Relaxed structures from a DFT study of interstitial F at the In core of the 90° Shockley partial in InP (F-43m)

They can include metastable forms and reference structures, such as a clean host or a free molecule. Learned potentials proposed many of the starting structures, and made any amorphous part.

The defect in the dipole's cell (FIn288P288, charge -1), relaxed in r2SCAN:
577
Lattice="20.4103 -20.5032 0.021 22.9027 20.5032 -0.0398 0 0 16.707" pbc="T T T"
In 23.629 -16.664 0.026
P 11.417 -10.667 0.023
In 28.287 -9.838 0.017
P 21.136 -7.262 0.002
P 28.301 -7.273 0.002
In 8.952 -6.366 0.016
In 23.546 -6.397 0.001
In 30.699 -6.44 0.025
P 30.781 -3.869 0.009
P 37.695 -3.929 -0.001
P 8.851 -3.817 0.013
P 23.694 -3.834 -0.005
In 3.967 -2.969 0.007
In 18.929 -2.983 -0.004
In 1.115 0.432 0.003
In 8.178 0.388 0.018
P 36.876 2.935 -0.007
P 22.075 2.992 -0.012
In 10.232 3.931 0.019
In 17.374 3.895 -0.011
In 24.489 3.867 -0.013
P 17.442 6.441 0.004
P 24.601 6.422 -0.006
P 31.884 6.361 0.039
In 19.829 7.28 -0.004
In 27.02 7.268 0
In 34.307 7.254 -0.006
P 12.654 9.802 -0.012
P 19.842 9.833 0.003
P 27.054 9.827 -0.006
In 15.042 10.629 0.032
In 22.236 10.694 -0.01
In 29.473 10.686 0.008
P 29.44 13.246 -0.015
P 22.184 13.252 -0.015
In 17.393 14.026 -0.004
In 24.588 14.109 -0.021
In 19.64 17.495 -0.031
P 3.539 -0.433 0.069
In 31.867 3.782 0.114
P 15.009 13.178 0.087
In 14.551 0.576 0.177
In 33.182 -3.092 0.288
P 33.932 -0.619 0.902
In 12.071 0.565 1.447
P 36.004 -0.631 1.743
P 12.753 -3.719 1.928
In 12.674 -6.293 2.03
P 30.053 -0.499 2.006
In 25.39 0.447 1.99
In 40.851 0.45 2.039
P 11.475 2.979 2.014
In 6.871 3.947 2.03
In 13.799 3.926 2.042
F 9.075 4.785 2.035
In 9.06 7.128 2.028
In 23.227 17.515 2.049
P 22.843 20.06 2.046
P 17.622 -17.506 2.089
In 20.038 -16.649 2.094
P 19.909 -14.094 2.092
P 27.002 -14.008 2.068
In 15.029 -13.265 2.098
In 22.321 -13.244 2.09
P 29.443 -10.751 2.075
P 15.036 -10.686 2.093
P 22.284 -10.684 2.087
In 31.827 -9.923 2.087
In 10.216 -9.76 2.116
In 17.464 -9.823 2.095
In 24.686 -9.823 2.088
P 31.841 -7.374 2.092
P 17.517 -7.257 2.099
P 24.719 -7.263 2.085
P 10.233 -7.177 2.103
In 19.944 -6.403 2.092
In 27.122 -6.426 2.084
P 27.227 -3.864 2.075
P 5.222 -3.817 2.105
P 20.099 -3.842 2.096
In 36.512 -3.145 2.102
In 22.523 -2.964 2.079
In 29.623 -3.043 2.094
In 7.646 -2.911 2.139
In 15.279 -2.923 2.058
P 15.914 -0.44 2.113
P 22.95 -0.424 2.057
In 18.282 0.428 2.107
In 4.794 0.466 2.129
P 4.441 3.007 2.069
P 18.509 2.985 2.082
P 25.711 2.995 2.062
In 35.544 3.721 2.08
In 28.164 3.826 2.072
In 20.898 3.855 2.082
P 35.506 6.318 2.069
P 21.008 6.412 2.085
P 28.245 6.393 2.082
P 13.831 6.468 2.079
In 30.678 7.242 2.132
In 16.232 7.254 2.092
In 23.405 7.282 2.084
P 16.246 9.804 2.114
P 23.437 9.841 2.082
P 30.707 9.822 2.096
In 18.633 10.658 2.093
In 25.847 10.7 2.082
P 18.586 13.213 2.094
P 25.812 13.26 2.071
In 20.971 14.086 2.076
In 28.228 14.13 2.076
P 20.839 16.643 2.058
In 34.218 -6.55 2.222
P 7.238 -0.382 2.249
P 33.033 2.883 2.251
P 34.165 -4.007 2.408
In 32.354 0.414 2.651
P 12.326 -0.426 3.852
In 28.832 0.428 4.038
In 37.086 0.426 3.992
In 10.181 3.971 4.016
In 28.261 -9.89 4.144
In 11.648 -2.882 4.092
P 26.448 -0.438 4.129
P 39.565 -0.437 4.056
In 1.142 0.439 4.15
P 14.934 2.975 4.125
P 36.847 2.969 4.149
In 39.288 3.839 4.13
P 24.44 16.652 4.142
In 19.639 17.527 4.133
P 21.231 -17.515 4.18
In 23.643 -16.665 4.165
P 16.273 -14.105 4.18
P 23.485 -14.108 4.189
In 18.696 -13.247 4.178
In 25.873 -13.231 4.181
P 11.421 -10.679 4.195
P 18.675 -10.687 4.177
P 25.848 -10.679 4.183
In 13.835 -9.765 4.172
In 21.092 -9.832 4.176
P 21.139 -7.272 4.174
P 28.247 -7.339 4.172
P 13.861 -7.182 4.152
In 30.657 -6.601 4.183
In 16.311 -6.362 4.182
In 23.544 -6.401 4.17
In 9.032 -6.232 4.193
P 30.641 -4.073 4.166
P 37.705 -3.903 4.204
P 16.432 -3.8 4.188
P 23.686 -3.843 4.165
P 9.066 -3.631 4.199
In 3.942 -2.98 4.182
In 18.898 -2.962 4.176
In 26.091 -2.986 4.16
P 3.545 -0.439 4.169
P 19.368 -0.432 4.234
In 14.718 0.405 4.188
In 21.795 0.439 4.176
P 29.358 2.948 4.183
P 7.819 3.044 4.196
P 22.09 2.991 4.164
In 17.315 3.831 4.167
In 24.505 3.859 4.154
P 17.41 6.391 4.178
P 24.619 6.422 4.164
P 31.88 6.352 4.244
P 10.281 6.522 4.18
In 19.801 7.25 4.171
In 34.31 7.238 4.164
In 12.665 7.294 4.184
In 27.036 7.283 4.166
P 12.646 9.837 4.17
P 19.829 9.807 4.177
P 27.081 9.851 4.165
In 15.05 10.615 4.209
In 22.222 10.679 4.171
In 29.503 10.736 4.175
P 22.176 13.237 4.164
P 29.51 13.315 4.158
In 17.394 14.044 4.188
In 24.578 14.098 4.157
In 31.85 3.773 4.333
P 15.029 13.156 4.264
In 8.351 0.558 4.399
In 32.927 -3.13 4.487
P 32.255 -0.638 5.127
In 10.851 0.611 5.639
P 30.177 -0.633 5.949
P 36.122 -0.504 6.137
In 40.821 0.433 6.146
P 11.4 3.066 6.127
In 29.584 -3.128 6.238
In 25.362 0.463 6.245
In 13.792 3.846 6.216
In 28.13 3.857 6.245
P 13.849 6.408 6.245
In 9.065 7.291 6.242
P 25.801 13.242 6.243
In 20.972 14.094 6.249
In 28.216 14.105 6.24
P 20.835 16.654 6.225
In 23.224 17.526 6.227
P 22.851 20.075 6.191
P 17.597 -17.518 6.261
In 20.019 -16.662 6.264
P 19.89 -14.104 6.273
P 27.077 -14.064 6.271
In 22.3 -13.252 6.273
In 15.071 -13.221 6.268
P 15.052 -10.656 6.256
P 22.273 -10.69 6.269
P 29.438 -10.664 6.265
In 31.848 -9.887 6.283
In 10.219 -9.764 6.281
In 17.479 -9.813 6.263
In 24.672 -9.82 6.264
P 17.53 -7.254 6.256
P 24.702 -7.266 6.266
P 31.842 -7.341 6.298
P 10.233 -7.18 6.278
In 27.109 -6.454 6.26
In 19.954 -6.402 6.26
In 12.673 -6.297 6.265
P 27.191 -3.897 6.26
P 5.198 -3.849 6.261
P 20.106 -3.846 6.253
P 12.743 -3.717 6.273
In 36.505 -3.053 6.276
In 22.528 -2.974 6.256
In 7.613 -2.931 6.27
In 15.248 -2.908 6.299
P 6.985 -0.454 6.333
P 22.958 -0.435 6.261
In 4.625 0.431 6.297
In 18.121 0.433 6.306
P 4.359 2.985 6.266
P 18.491 2.978 6.258
P 25.692 3.007 6.254
In 20.892 3.841 6.25
In 35.636 3.843 6.278
In 6.738 3.882 6.281
P 21.002 6.402 6.257
P 28.235 6.416 6.262
P 35.555 6.403 6.254
In 16.234 7.24 6.274
In 23.403 7.268 6.251
In 30.665 7.269 6.307
P 16.242 9.792 6.296
P 23.434 9.828 6.256
P 30.703 9.841 6.27
In 18.632 10.646 6.266
In 25.845 10.683 6.252
P 18.594 13.199 6.266
In 34.232 -6.536 6.367
P 15.662 -0.374 6.413
P 33.217 2.938 6.432
P 34.19 -3.989 6.485
In 33.844 0.462 6.823
P 10.581 -0.427 8.021
In 29.132 0.435 8.191
In 37.36 0.402 8.17
In 25.893 -13.203 8.34
In 28.27 -9.813 8.348
P 13.895 -7.23 8.329
In 16.335 -6.393 8.349
P 16.486 -3.841 8.343
P 23.694 -3.832 8.349
In 18.93 -2.983 8.349
In 26.101 -2.958 8.34
In 11.271 -2.891 8.26
P 19.368 -0.451 8.343
P 39.745 -0.454 8.279
P 26.647 -0.43 8.259
In 21.769 0.444 8.328
P 36.874 2.934 8.346
P 7.931 2.983 8.334
P 22.076 2.992 8.344
P 29.393 2.977 8.311
P 14.996 3.107 8.327
In 10.299 3.883 8.253
In 17.37 3.898 8.346
In 24.49 3.867 8.341
In 39.289 3.852 8.323
P 10.251 6.436 8.311
P 24.603 6.422 8.346
In 12.651 7.24 8.322
In 19.836 7.281 8.35
In 34.307 7.253 8.346
P 12.643 9.786 8.337
P 27.055 9.829 8.348
In 22.237 10.694 8.344
P 29.442 13.249 8.338
P 22.184 13.252 8.339
In 17.388 14.021 8.349
In 24.588 14.108 8.332
P 24.455 16.663 8.315
In 19.638 17.492 8.322
P 21.203 -17.522 8.361
In 23.601 -16.657 8.367
P 16.273 -14.092 8.362
P 23.503 -14.096 8.359
In 18.695 -13.237 8.363
P 11.417 -10.668 8.375
P 18.671 -10.676 8.358
P 25.866 -10.65 8.351
In 13.844 -9.798 8.352
In 21.087 -9.822 8.355
P 21.135 -7.26 8.355
P 28.297 -7.257 8.356
In 8.955 -6.365 8.37
In 23.543 -6.393 8.355
In 30.7 -6.437 8.374
P 30.781 -3.867 8.362
P 37.692 -3.932 8.353
P 8.856 -3.814 8.372
In 3.966 -2.973 8.358
P 3.531 -0.439 8.42
In 1.108 0.429 8.357
In 8.189 0.41 8.388
P 17.449 6.442 8.36
P 31.883 6.361 8.392
In 27.022 7.268 8.353
P 19.843 9.833 8.357
In 15.036 10.618 8.383
In 29.474 10.688 8.361
P 15.004 13.17 8.44
In 14.541 0.595 8.545
In 31.867 3.782 8.466
In 33.183 -3.091 8.641
P 33.932 -0.619 9.255
In 12.051 0.603 9.816
P 36.005 -0.631 10.097
P 12.755 -3.715 10.282
In 25.392 0.447 10.343
P 17.613 -17.508 10.443
In 20.024 -16.646 10.449
P 19.907 -14.092 10.447
P 27.073 -14.056 10.42
In 22.317 -13.239 10.445
P 15.034 -10.687 10.447
P 22.279 -10.681 10.441
P 29.44 -10.68 10.429
In 31.852 -9.909 10.44
In 17.462 -9.823 10.448
In 24.681 -9.822 10.442
P 31.841 -7.366 10.446
P 24.716 -7.263 10.439
In 19.943 -6.402 10.445
In 27.114 -6.415 10.438
In 12.675 -6.291 10.383
P 27.224 -3.856 10.429
P 20.1 -3.842 10.448
In 22.523 -2.962 10.432
In 29.622 -3.041 10.447
In 15.281 -2.924 10.41
P 30.053 -0.498 10.359
P 22.952 -0.423 10.409
In 40.846 0.448 10.393
P 4.386 2.98 10.424
P 11.419 3.043 10.362
P 18.505 2.983 10.435
P 25.713 2.995 10.416
In 35.543 3.72 10.433
In 28.166 3.826 10.426
In 6.755 3.899 10.386
In 13.782 3.937 10.397
In 20.896 3.854 10.436
P 35.504 6.317 10.422
P 21.013 6.411 10.438
P 28.245 6.394 10.435
P 13.84 6.473 10.433
In 9.06 7.277 10.38
In 16.242 7.258 10.445
In 23.409 7.282 10.438
P 23.439 9.841 10.436
P 30.708 9.822 10.45
In 18.632 10.658 10.446
In 25.848 10.701 10.435
P 18.584 13.212 10.447
P 25.813 13.261 10.425
In 20.969 14.085 10.429
In 28.23 14.131 10.43
P 20.837 16.641 10.411
In 23.225 17.512 10.403
P 22.838 20.057 10.4
In 15.026 -13.266 10.452
In 10.218 -9.761 10.469
P 17.517 -7.257 10.451
P 10.235 -7.178 10.456
P 5.223 -3.814 10.459
In 36.513 -3.145 10.456
In 7.647 -2.908 10.494
P 15.909 -0.44 10.465
In 4.787 0.435 10.484
In 18.28 0.426 10.458
In 30.678 7.242 10.486
P 16.243 9.806 10.468
In 34.222 -6.548 10.575
P 7.24 -0.373 10.607
P 33.033 2.883 10.604
P 34.165 -4.006 10.762
In 32.354 0.414 11.005
P 12.318 -0.411 12.209
In 37.085 0.425 12.346
In 11.648 -2.875 12.442
P 39.563 -0.439 12.411
In 28.833 0.428 12.392
P 21.217 -17.519 12.532
In 23.619 -16.659 12.535
P 16.269 -14.105 12.533
P 23.5 -14.104 12.532
In 25.902 -13.254 12.533
In 18.691 -13.246 12.531
P 11.421 -10.68 12.549
P 18.673 -10.686 12.531
P 25.848 -10.697 12.527
In 28.244 -9.866 12.52
In 13.835 -9.766 12.525
In 21.088 -9.829 12.53
P 21.137 -7.269 12.527
P 28.243 -7.322 12.525
P 13.862 -7.183 12.503
In 30.658 -6.598 12.541
In 16.313 -6.364 12.535
In 23.541 -6.397 12.523
In 9.034 -6.235 12.546
P 30.641 -4.071 12.519
P 16.435 -3.803 12.539
P 23.685 -3.84 12.519
P 9.07 -3.633 12.549
In 3.94 -2.986 12.538
In 18.901 -2.963 12.53
In 26.091 -2.983 12.517
P 3.537 -0.446 12.526
P 26.448 -0.436 12.484
In 1.135 0.435 12.504
In 14.716 0.403 12.54
In 21.797 0.439 12.528
P 29.359 2.948 12.537
P 14.917 2.974 12.475
P 22.091 2.991 12.517
P 36.845 2.968 12.504
P 7.875 3.104 12.484
In 17.304 3.828 12.516
In 39.285 3.839 12.486
In 10.271 3.932 12.479
In 24.506 3.859 12.507
P 17.416 6.388 12.528
P 24.62 6.422 12.519
P 10.254 6.478 12.459
In 19.806 7.248 12.523
In 34.31 7.237 12.518
In 12.651 7.28 12.523
In 27.037 7.283 12.52
P 12.637 9.823 12.528
P 19.829 9.805 12.529
P 27.082 9.852 12.518
In 22.222 10.677 12.524
In 29.504 10.736 12.529
P 22.175 13.235 12.517
P 29.511 13.316 12.512
In 17.391 14.039 12.542
In 24.577 14.096 12.511
P 24.437 16.65 12.495
In 19.637 17.525 12.487
P 37.703 -3.906 12.558
P 19.371 -0.433 12.583
P 31.879 6.352 12.597
In 15.045 10.606 12.565
P 15.024 13.149 12.618
In 8.369 0.588 12.738
In 31.851 3.773 12.687
In 32.927 -3.129 12.841
P 32.255 -0.637 13.481
In 10.857 0.616 14.012
P 30.177 -0.633 14.303
P 36.122 -0.504 14.491
In 40.821 0.433 14.501
In 9.066 7.29 14.55
P 22.85 20.075 14.548
P 17.597 -17.518 14.616
In 20.019 -16.662 14.624
P 19.89 -14.104 14.62
P 27.079 -14.066 14.633
In 22.3 -13.252 14.618
In 15.071 -13.221 14.623
P 15.051 -10.656 14.61
P 22.273 -10.69 14.619
P 29.438 -10.665 14.609
In 31.848 -9.886 14.644
In 10.219 -9.764 14.635
In 17.479 -9.813 14.618
In 24.672 -9.82 14.609
P 17.529 -7.254 14.61
P 24.702 -7.266 14.613
P 10.233 -7.18 14.632
In 27.109 -6.454 14.622
In 19.953 -6.402 14.615
In 12.674 -6.298 14.616
P 27.191 -3.896 14.615
P 5.197 -3.85 14.617
P 20.106 -3.846 14.608
P 12.747 -3.718 14.62
In 29.584 -3.128 14.593
In 36.505 -3.052 14.63
In 22.528 -2.973 14.611
In 7.612 -2.931 14.612
In 15.253 -2.913 14.649
P 22.958 -0.435 14.615
In 4.626 0.429 14.649
In 25.362 0.463 14.6
P 4.365 2.984 14.606
P 18.49 2.978 14.604
P 25.692 3.007 14.607
P 11.397 3.058 14.569
In 13.791 3.843 14.579
In 20.891 3.841 14.6
In 35.636 3.844 14.634
In 6.745 3.879 14.592
In 28.13 3.857 14.599
P 13.851 6.405 14.582
P 21.002 6.402 14.612
P 28.235 6.416 14.617
P 35.555 6.403 14.608
In 16.236 7.239 14.618
In 23.403 7.267 14.605
P 23.434 9.827 14.609
P 30.703 9.841 14.624
In 18.631 10.645 14.618
In 25.844 10.683 14.606
P 18.594 13.198 14.619
P 25.801 13.241 14.597
In 20.971 14.094 14.602
In 28.215 14.104 14.595
P 20.834 16.654 14.579
In 23.223 17.526 14.581
P 31.842 -7.34 14.653
In 34.232 -6.536 14.721
P 6.987 -0.455 14.651
In 18.129 0.432 14.656
In 30.665 7.269 14.661
P 16.242 9.792 14.651
P 34.19 -3.989 14.839
P 15.675 -0.381 14.756
P 33.217 2.938 14.786
In 33.844 0.462 15.177
P 10.573 -0.448 16.371
In 29.131 0.435 16.545
In 37.361 0.402 16.524
In 11.271 -2.904 16.608
P 39.747 -0.453 16.634
P 26.646 -0.431 16.614
P 7.897 2.93 16.625
P 10.287 6.486 16.591
P 21.22 -17.518 16.711
P 16.276 -14.092 16.715
P 23.49 -14.101 16.7
In 18.699 -13.238 16.715
In 25.866 -13.184 16.691
P 18.673 -10.676 16.711
P 25.866 -10.634 16.694
In 13.844 -9.798 16.706
In 21.091 -9.824 16.709
P 13.895 -7.23 16.682
In 16.335 -6.393 16.703
P 16.485 -3.841 16.699
In 26.102 -2.96 16.697
P 19.369 -0.45 16.697
In 21.77 0.444 16.682
P 29.393 2.977 16.665
P 15.007 3.093 16.677
In 39.291 3.853 16.679
In 12.674 7.259 16.661
P 24.457 16.664 16.668
